Formula	System	Method	Closest Mg-Co approach [angstrom]	Closest Mg-Si approach [angstrom]	GB expansion along the plane normal, referenced to the clean GB [angstrom]
Mg on the Si site at the Σ11 (113)[1-10] symmetric tilt grain boundary of fluorite-structured CoSi2	1.07 solute atoms per nm²	r²SCAN	2.49	2.63	0.06